DFT results

Task: estimate the Boltzmann equation in PBEsol result for K4Zn7Sn6Sb10 (R3c) (temperature: 300).
Answer: mean width of the phonons, as a share of their frequency, at 300 K by the Boltzmann equation in PBEsol 8.00 %

Q: What does Boltzmann equation in PBEsol give for TlAlTe$_2$ (No. 140) (temperature: 300)?
A: The mean width of the phonons, as a share of their frequency, at 300 K by the Boltzmann equation in PBEsol is 8.74 %.

Q: What does Boltzmann equation in PBEsol give for Sr$_3$Hg$_3$Sb$_4$ (No. 220) (temperature: 300)?
A: The mean width of the phonons, as a share of their frequency, at 300 K by the Boltzmann equation in PBEsol is 3.40 % and the share of the lattice thermal conductivity that is tunnelling between modes at 300 K by the Boltzmann equation in PBEsol is 19.23 %.

Task: estimate the Boltzmann equation in PBEsol result for ordered Cs$_2$CdGe$_{0.5}$Si$_{0.5}$Te$_4$ (No. 29) (temperature: 300).
Answer: mean width of the phonons, as a share of their frequency, at 300 K by the Boltzmann equation in PBEsol 10.29 %

Task: estimate the Boltzmann equation in PBEsol result for Ca$_3$Hg$_3$Sb$_4$ (No. 220) (temperature: 300).
Answer: mean width of the phonons, as a share of their frequency, at 300 K by the Boltzmann equation in PBEsol 4.36 %